First-principles data

Task: estimate the GGA-PBEsol result for a (100)-oriented Sc$_3$FeC$_4$ surface (Immm) (film 5.0 angstroms in thickness).
Answer: surface formation energy 2.46 J/m²

Q: What does HSE give for a (001)-oriented TlI$_3$ surface (Pnma) (film 4.8 angstroms in thickness)?
A: The surface formation energy is 0.03 J/m².

Task: estimate the r²SCAN result for a (110)-oriented La$_2$CoPtGe$_4$ surface (Amm2) (film 6.1 angstroms in thickness).
Answer: surface formation energy 1.16 J/m²

Q: What does EAM (force field) give for a (110)-oriented Ti$_4$Mo$_3$ surface (C2/m) (film 8.0 angstroms in thickness)?
A: The surface formation energy is 1.80 J/m².

Q: What does r²SCAN+rVV10 give for a (100)-oriented CsNaSb surface (I4/mmm) (film 10.9 angstroms in thickness)?
A: The surface formation energy is 0.39 J/m².

Task: estimate the HSEsol result for a (100)-oriented TiPd$_3$ surface (I4/mmm) (film 5.8 angstroms in thickness) (remark: doubtful: it includes the strain energy of another functional's geometry).
Answer: surface formation energy 2.20 J/m²

Task: estimate the PET-OMat-S (machine-learned potential) result for a (11$\bar{2}$0)-oriented NaZrS$_2$ surface (R$\bar{3}$m) (film 3.6 angstroms in thickness).
Answer: surface formation energy 0.59 J/m²

Q: What does r²SCAN+D3(BJ)-ATM give for a (110)-oriented WRu$_2$Zn surface (P4/mmm) (film 8.6 angstroms in thickness)?
A: The surface formation energy is 2.74 J/m².

Q: What does r²SCAN give for the (11-20) surface of ZrCo2P2 (P-3m1) (5.4 Å film)?
A: The surface formation energy is 2.02 J/m².

Task: estimate the TM result for a (010)-oriented Ru$_3$CuAl$_6$ surface (Amm2) (film 8.7 angstroms in thickness) (remark: doubtful: it includes the strain energy of another functional's geometry).
Answer: surface formation energy 2.02 J/m²

Q: What does GGA-PBEsol give for a (10$\bar{1}$0)-oriented Ti$_2$NiAl$_3$ surface (P6$_3$/mmc) (film 4.4 angstroms in thickness)?
A: The surface formation energy is 1.87 J/m².

Q: What does r²SCAN give for the (110) surface of NaCaP (F-43m) (14.2 Å film)?
A: The surface formation energy is 0.67 J/m².

Task: estimate the rev-vdW-DF2 result for a (110)-oriented ZnAl surface (P4/mmm) (film 11.9 angstroms in thickness) (remark: doubtful: it includes the strain energy of another functional's geometry).
Answer: surface formation energy 0.98 J/m²

Task: estimate the r²SCAN+D3(BJ) result for a (100)-oriented CaZn$_2$AlSi surface (Imm2) (film 12.0 angstroms in thickness) (remark: doubtful: it includes the strain energy of another functional's geometry).
Answer: surface formation energy 1.28 J/m²

Q: What does HSE12s give for a (110)-oriented TiNi$_4$ surface (I4/m) (film 15.9 angstroms in thickness) (remark: doubtful: it includes the strain energy of another functional's geometry)?
A: The surface formation energy is 2.18 J/m².

Q: What does r²SCAN+D3(BJ) give for the (100) surface of Zr3GeO (Cmcm) (3.5 Å film)?
A: The surface formation energy is 1.98 J/m².

Q: What does HSE give for a (010)-oriented GaAlS$_3$ surface (Pnma) (film 3.6 angstroms in thickness)?
A: The surface formation energy is 0.26 J/m².

Q: What does SevenNet-0 (machine-learned potential) give for the (010) surface of NbW (Cmmm) (11.3 Å film)?
A: The surface formation energy is 2.69 J/m².

Task: estimate the LDA result for the (111) surface of L12 ZrAl3 (Pm-3m) (7.1 Å film) (remark: doubtful: it includes the strain energy of another functional's geometry).
Answer: surface formation energy 1.37 J/m²

Task: estimate the SevenNet-l3i5 (machine-learned potential) result for a (100)-oriented PuOF surface (P4/nmm) (film 9.8 angstroms in thickness).
Answer: surface formation energy 0.63 J/m²

Q: What does HSEsol give for a (100)-oriented LaAu$_3$As$_2$ surface (P$\bar{1}$) (film 8.4 angstroms in thickness) (remark: doubtful: it includes the strain energy of another functional's geometry)?
A: The surface formation energy is 0.75 J/m².

Task: estimate the r²SCAN+SOC result for a (100)-oriented Nb$_6$WPt surface (I4/mmm) (film 11.4 angstroms in thickness) (remark: doubtful: it includes the strain energy of another functional's geometry).
Answer: surface formation energy 2.42 J/m²

Q: What does SevenNet-l3i5 (machine-learned potential) give for a (110)-oriented TaMoN surface (P4/nmm) (film 8.7 angstroms in thickness)?
A: The surface formation energy is 2.26 J/m².

Q: What does GGA-PBEsol give for a (100)-oriented BaTiPt surface (P4/nmm) (film 11.3 angstroms in thickness)?
A: The surface formation energy is 1.06 J/m².